Calculated properties

the gas-phase reaction SiCl4(SMe2) → SiCl4 + Me2S | PBE0-D3(BJ) (remark: not checked against measurements; a ligand is only loosely held) | enthalpy of bond dissociation at 298 K: 11.9 kJ/mol | reaction entropy at 298 K and 1 bar: 124 J/(mol K)
the gas-phase dissociative ionization e⁻ + HfMeF3 → HfF3 + CH3⁺ + 2 e⁻ | CCSD(T)//ωB97X-D3(BJ) (remark: not checked against measurements) | reaction threshold energy from thermochemistry at 0 K: 13.22 eV
single N_Rh defect on a site 2.2 Å under the stepped (211) surface of Rh, optimized geometry has N off its nominal site | rev-vdW-DF2 (remark: metastable, as a structure with a displaced host atom lies lower) | height of N relative to the top atomic plane of the clean surface: -0.28 Å | N displacement from the ideal lattice site: 2.33 Å | shortest N–Rh distance: 1.94 Å | atoms-in-molecules (AIM) charge of nitrogen: -0.75 e | largest shift in a host atom's position: 0.07 Å
PdGa5 (No. 140), at the r2SCAN equilibrium geometry | HSE06 | a-axis ρ₀λ figure of merit in the constant-mean-free-path approximation: 29.7 ×10⁻¹⁶ Ω m² | ρλ along the c axis at constant λ: 11.1 ×10⁻¹⁶ Ω m² | ρλ (constant λ, from direction-averaged σ): 19.0 ×10⁻¹⁶ Ω m²
vacant O site near the boundary between non-crystalline Al2O3 and non-crystalline In3GaZn2O8, layer: amorphous In3GaZn2O8, distance from interface 1: 3.9 Å, bonded atoms: 1 Ga + 2 In + 1 Zn, Fermi level: VBM of a-In3GaZn2O8, reference: O2 molecules | HSE06 (remark: one site in one model; a charge may be bound only by the small cell; not checked against measurements) | defect formation energy in charge state +1: 1.02 eV
monoclinic ZrO2 (No. 14), vacancy on the O sublattice, 1×10²⁰ cm⁻³ of +2 charged defects on 4-coordinated O sites, excluding scattering by free electrons and holes, mean over crystal directions | r²SCAN + T-matrix and Boltzmann transport (remark: this method missed its lab check on dopants that give free carriers; the defect's scattering is probably a little low; the host's anharmonic force constants fit less well than usual; a lower structure may have been missed; this charge state may not be the stable one) | lattice thermal conductivity κ_L at 200 K: 13.0 W/(m·K) | lattice thermal conductivity κ_L at 400 K: 7.01 W/(m·K) | lattice thermal conductivity κ_L at 600 K: 5.04 W/(m·K)
aqueous cleavage of the Si-H bond of Si(BH3⁻)(SiH3)(OH)-H (a cluster model of silicon with boron) by water, in neat water with 3 additional explicit waters, direct route without adduct formation | r²SCAN-D4/SMD//B3LYP-D4 (remark: this method missed its lab check; the change with temperature is unreliable) | log10 of the Eyring rate constant per bond (s⁻¹) in pure water at 80 °C: -7.2 | log10 of the Eyring rate constant per bond (s⁻¹) in pure water at 160 °C: -5.1
AlN, Ca on the Al site, M_tot = 2 μ_B at q = +1, M_tot = 1 μ_B at q = 0 | DD-r²SCAN (remark: such barriers missed their lab check, and real ones can be far lower) | ΔE_b for h⁺ capture (Marcus), initial charge state 0: 0.01 eV
NH on an a-HfO2 surface with an OH density of 6.7 nm⁻², molecular adsorption, coverage 0.84 nm⁻² | r²SCAN+rVV10 (remark: not checked against measurements; one small patch, and a learned potential made the glass; a bond of the surface opens) | adsorption energy E_ads (negative = exothermic): -2.16 eV
amorphous indium zinc oxide with an atomic In:Zn ratio of 1:3, O atom (bonded to 1 In and 3 Zn; 3.39 Å from the defect) at an O vacancy holding two H (charge +2; as one H on metal and a hydroxyl; the missing O was bonded to 3 In and 1 Zn; nearest metals Zn at 2.1 Å, In at 2.1 Å, In at 2.2 Å, In at 2.7 Å and Zn at 2.8 Å) | HSE06 on r²SCAN geometries (remark: such values missed their lab check; a learned potential made the glass) | ¹⁷O quadrupole coupling C_Q (eQV_zz/h): 2.23 MHz
GaP, vacant P site, charge -2, spin 1/2, about C2 symmetry, nucleus: P with 4 Ga at 2.34 to 2.41 Å, 2.41 Å from the atom with the most spin, mean of 2 alike | r²SCAN on HSE06 geometries (remark: this charge is never the stable one) | Voronoi spin population of the atom: 0.037 electrons
Si(100)-(2×1), with one Cl on each dimer atom, O atom (bonded to Ru, and to Si of the surface; one of 2 alike) of intact adsorbed RuO4, coverage 0.85 per nm² | r²SCAN on r²SCAN+rVV10 geometries (remark: at best metastable, as a reacted form is lower; a bond of the surface opens; less sure, as electrons probably drifted into a level that the hole pulls down) | Bader charge on core-ionised O, counting the hole's positive charge: -0.77 e | ΔN_Bader of the adsorbate (core-hole state minus ground state, overestimates charge transfer): 0.31
reactant-side complex (gas-phase ligand exchange, SiHCl3 + AlI3 → SiHCl2I + AlClI2), multiplicity = 1 | ωB97X-D3(BJ) | ΔS(298 K, 1 bar) relative to separated reactants: -155.1 J/(mol K) | Hirshfeld charge of the first reactant fragment: 0.20 e
appearance of F⁺ from gaseous SF5Br under electron impact (co-products: SF4Br + 2 e⁻) | ωB97M-V//ωB97X-D3(BJ) (remark: not checked against measurements; a species has a lower, rearranged form) | reaction threshold energy from thermochemistry at 0 K: 21.73 eV
reaction Ru(hfac)* + O* → Ru(CF3C(O)CC(CF3)O)* + OH* on Ru(0001), hfac: hexafluoroacetylacetonate | r²SCAN+rVV10//rev-vdW-DF2 (remark: this method puts whole depositions too far uphill) | reaction energy with each species adsorbed separately: 0.63 eV
a-Al2O3 (7.2 OH/nm²), reaction C3H9OSi* + H2O → C3H10OSi + OH* at a full inhibitor layer of (dimethylamino)trimethylsilane (bound by SiMe3(NMe2) + H* → SiC3H9* + C2H7N; 2.7 per nm²), 1.11 nm² surface unit cell | optB88-vdW//r²SCAN+rVV10 (remark: r2SCAN+rVV10 missed its lab check on layers' densities and losses; one patch of a glass that a learned potential made; other bonds change too; the slab has a lower form) | ΔE, separated reactants → adsorbed products: -0.19 eV | E(separated products) − E(separated reactants): 0.78 eV | desorption energy of the gaseous by-product: 0.97 eV
elementary step *SiO → *O + *Si on Mo(321) | RPBE//rev-vdW-DF2 (remark: not checked against measurements) | reaction energy with each species adsorbed separately: -0.41 eV
gaseous AsOCl⁺, doublet, cation of: chlorooxoarsenic | ωB97X-D3(BJ) | harm. freq. (mode 1/3, ascending): 177 cm^-1 | harm. freq. (mode 2/3, ascending): 497 cm^-1 | harm. freq. (mode 3/3, ascending): 767 cm^-1
BN* dissociation to B* and N* on the Co/Si-terminated CoSi(100) surface | RPBE//rev-vdW-DF2 (remark: not checked against measurements) | reaction energy with each species adsorbed separately: 1.48 eV
deprotonation of [Hf(OH)4(H2O)2] to [Hf(OH)5(H2O)]⁻ and H⁺ in aqueous solution | ωB97M-V/SMD//B3LYP-D4 with 12 explicit outer waters plus a DLPNO-CCSD(T) correction found without them (remark: the same calculation in ωB97M-V/SMD missed its lab check; the method's mean absolute error on like measurements is 1.9 log units) | acid ionization constant (pK_a) at 25 °C: 8.1
amorphous In-Ga-Zn oxide (In:Ga:Zn = 10:1:1), In atom (bonded to 6 O; to 5 O without the defect; 3.52 Å from the defect) at interstitial H (charge -1; as H on metal; nearest metals In at 1.8 Å, In at 1.9 Å, Ga at 3.1 Å, Ga at 3.3 Å and In at 3.3 Å) | HSE06 on r²SCAN geometries (remark: such values missed their lab check, which had only other elements; a learned potential made the glass; usually not the lowest form at this charge; includes a lasting rearrangement of the glass) | ¹¹⁵In C_Q: -109 MHz
bare NiAl(110), Sn atom (in ClSn; bonded to Cl, and to Ni of the surface) of reacted SnCl4 (split into Cl3Sn (on Al and Ni) and Cl (on Al and Ni)), coverage 1.08 per nm² | r²SCAN+rVV10 (remark: other products may be lower) | length of the Sn–Cl bond: 2.68 Å | r(Sn_ads–Ni_surf): 2.59 Å | vertical distance above the highest heavy atom of the adsorbate-free surface: 2.4 Å
a C dangling bond (backed by three Si) near the interface of SiO2 on the polar faces of 4H-SiC (model 2), 0.8 Å into the 4H-SiC from interface 2, the C face, (000-1), of 4H-SiC against SiO2, total charge 0, reaction: C• + H2 → C-H + H | HISS (remark: one path at one site in one model; the same calculation in HSE06 missed its lab check) | energy change from the isolated neutral dangling bond and gaseous H2 to the initial state: -0.01 eV | E_TS − E(DB⁰) − E(H2, gas): 0.94 eV | ΔE_FS vs. DB⁰ + H2(g): 0.12 eV | ΔE_rxn (separated reactants → separated products): 0.12 eV
a-SiO2 with 4.1 Si-CH3 groups/nm², etch step (*O)3Si(CH3) + HF(g) + HF(g) → (*O)3SiF + CH4(g) + HF(g) (HF replacing CH3, with a second HF as the proton's relay), Si site, reactant r(Si-O) = 1.62, 1.64, 1.67 Å and r(Si-C) = 1.85 Å, rupture of the 1.85 Å bond, A_cell = 1.45 nm² | transition-state theory on r²SCAN+rVV10 (remark: this method missed its lab check on barriers; may include the release of crowding strain; one patch of a glass that a learned potential made; one site of one small amorphous model) | log10(k/s⁻¹) for barrier crossing from the adsorbed state at 25 °C: -24.2 | log10(k/s⁻¹) for barrier crossing from the adsorbed state at 250 °C: -9.1 | log10(k/s⁻¹) for barrier crossing from the adsorbed state at 600 °C: -1.1